Within rev-vdW-DF2, N2 adsorbed on bare Cu(111) (coverage 1.14 per nm², intact) is found to have a shortest adsorbate–surface N–Cu distance of 2.00 Å.